Computed values

formula	case	theory	remark	result
the reaction Ir(acac)(CO)2* → Ir(acac)(CO)* + CO* on Ir(100)	acac: acetylacetonate	optB88-vdW//rev-vdW-DF2	this method puts whole depositions too far uphill	ΔE of reaction with adsorbates at infinite separation -0.69 eV
surface SiH3CH3 splitting into CH3 and SiH3, all adsorbed, on Co/Si-terminated CoSi(100) precovered with 8.5 Cl per nm²	surface cell area 1.17 nm²	r2SCAN+rVV10//rev-vdW-DF2	not checked against measurements; the surface itself rearranges; the slab's lower magnetic state isn't used	ΔE of reaction with adsorbates at infinite separation 1.22 eV
amorphous SiO2 with one OH group to six Si (modelled as Si36O75H6)	reaction Si-O + H2S → Si-SH + H-O of one molecule with one Si-O bond, at one 1.61 Å bond picked for a low transition state, with the attacked Si bonded to 4 O, and the leaving O to 2 Si at an angle of 140° to the bond	rev-vdW-DF2 on r2SCAN+rVV10 geometries	the same calculation in r2SCAN+rVV10 missed its lab check on reaction energies; the glass is a bond-switching model	net reaction energy E_rxn (reference: molecule in vacuum and empty glass matrix, negative values favorable) 0.69 eV
non-crystalline CaMgSi2O6	reaction Mg-O + NH3 → Mg-NH2 + H-O of one molecule with one Mg-O bond, mean of representative bonds, n = 3	r2SCAN on r2SCAN+rVV10 geometries	the same calculation in r2SCAN+rVV10 missed its lab check on reaction energies; a learned potential made the glass; the search is unsure in glasses with a metal; many such bonds gave no path; at some sites the attacked bond doesn't fully break; at some sites the product is barely a minimum	net reaction energy E_rxn (reference: molecule in vacuum and empty glass matrix, negative values favorable) 1.86 eV
the reaction CH2CHCHC* → CHCHCHC* + H* on Si-terminated HfSi(210) (axes b < c < a)	-	optB88-vdW//rev-vdW-DF2	not checked against measurements	ΔE of reaction with adsorbates at infinite separation 0.07 eV
otherwise H-covered Si(110)	reaction C2H4(g) → C2H4* (addition to dangling bonds; one C atom bonds to each site) at two top atoms that face each other across a trough (bare Si and bare Si), 1.25 nm² cell	r2SCAN+rVV10	not checked against measurements	overall reaction energy, from the separated reactants to the product -2.96 eV
the reaction CH3OH* → CH3* + OH* on Ru(10-15) precovered with 1.2 dmbd per nm²	1.69 nm² cell, dmbd: 2,3-dimethylbutadiene	optB88-vdW//rev-vdW-DF2	not checked against measurements	ΔE of reaction with adsorbates at infinite separation -1.44 eV
splitting of surface-bound Al(CH2CHCH2)(N(CH3)2) into surface-bound Al(CH2CHCH2) and N(CH3)2 fragments on the Al-terminated (100) face of NiAl	-	rev-vdW-DF2	this method puts whole depositions too far uphill	ΔE of reaction with adsorbates at infinite separation -0.02 eV